GaSc3O6 (Ia-3); r2SCAN+U; computed bandgap energy 3.29 eV
Cs23Ti12O35 (P1); r2SCAN+U; computed bandgap energy 2.32 eV